Simulation summary

## FeF3 (P21/m), (100) surface
r2SCAN+U results
surface energy σ: 0.61 J/m²